Computed values

r2SCAN predicts that intermetallic Hf₃Fe₈Zn in R3m has a bulk modulus K of 142 GPa.
r2SCAN predicts that LiCaMgSiN3 in C2/m has a κL along the highest-κ direction at 300 K (r2SCAN, BTE) of 6.23 W/(m K).
r2SCAN predicts that intermetallic Zr₂Be₂Tl in Cmmm has a calculated density of 7.89 g/cm^3, an E_hull (compound itself excluded from the hull) of -37 meV atom⁻¹, a cohesive energy of 4.48 eV atom⁻¹ and a density of states at the Fermi energy of 0.47 per eV per atom.
Eliashberg theory (on r2SCAN's linear response, with PBEsol's spin-orbit correction) predicts that LuZrN2 in R-3m has a r2SCAN electronic specific heat coefficient γ, including any spin-orbit correction of 3.37 mJ/(mol K²), a r2SCAN superconducting critical temperature from the anisotropic Eliashberg equations with any spin–orbit coupling (SOC) correction applied of 2.8 K, an electron-phonon coupling strength of 0.50, an isotropic Eliashberg Tc of 2.6 K, a relative spread of the superconducting gap over the Fermi surface (r2SCAN, with any SOC correction) of 36 % and a clean-limit λL (r2SCAN, SOC-corrected where applicable) of 38 nm.
r2SCAN+rVV10 predicts that TlRhTe₂ (thallium rhodium telluride) in P3̄m1 has a volume of 27 A^3/atom.
r2SCAN gives Sc₂Zn₁₆Ge (scandium zinc germanide) in R3m a volume of 15 A^3/atom.
r2SCAN+U gives Cu2NiSiO5 in C2/m (remark: without LO-TO splitting) a highest Γ-point phonon frequency of 971 cm^-1.
r2SCAN gives ordered Hf₀.₅Zr₀.₅N in P4/mmm a resistivity ρ at 300 K of 15 uOhm cm.
Experimentally, Ag2SO3 (P21/c) has an optical gap of 3.31 eV (powder, UV-vis diffuse reflectance). G0W0@r2SCAN gives Ag₂SO₃ (silver sulfite) in P2₁/c a fast impact-ionisation onset E_onset (electrons, G0W0) of 6.76 eV, a calculated G0W0 quasiparticle gap used in the ionisation rate calculation of 3.79 eV, a hole energy at the onset of rapid impact ionization from G₀W₀ of 7.3 eV and a G0W0 quasiparticle lifetime of electrons 15 eV above the conduction band minimum of 0.98 fs.
HSE06 predicts that HgIn4As4Se in R3m has a calculated band gap Eg of 0.3 eV.
DD-RSH-CAM with spin-orbit coupling predicts that ordered Ge₀.₁₂₅Si₀.₈₇₅O₂ in P3₁21 has a calculated band gap Eg of 10.4 eV.
As measured, AlN (P63mc) has an ionisation energy of 9.5 eV (air-exposed epitaxial film, unchanged after sputter and anneal, synchrotron ARUPS). r2SCAN+rVV10 gives the (110) 3C-aluminum nitride surface an ionization potential (IP) of 5.8 eV.
the Bethe-Salpeter equation for an X-ray absorption spectrum (on r2SCAN's bands) gives two-layer pseudowollastonite (calcium metasilicate) in C2/c (remark: at one of O's 5 sites) an O K-edge XANES first-peak cross section (BSE) of 2.21 Mb.
r2SCAN predicts that Zn2SnSe4 in I-4 has a calculated density of 5.23 g/cm^3, an E_hull (compound itself excluded from the hull) of 22 meV atom⁻¹ and a cohesive energy of 2.97 eV atom⁻¹.
Experiment gives Sm (R-3m) a density of 7.54 g/cm³ (alpha, rhombohedral). rev-vdW-DF2 predicts that alpha-samarium in R3̄m has a calculated density of 7.69 g/cm^3, an E_hull (compound itself excluded from the hull) of 0 meV atom⁻¹ and a density of states at the Fermi energy of 1.22 per eV per atom.
phonons at Γ and the response to a field (r2SCAN) gives SnGeO4 in Cmmm a relative permittivity εr (static, AMSET input) of 12.5 and an effective POP energy of 76 meV.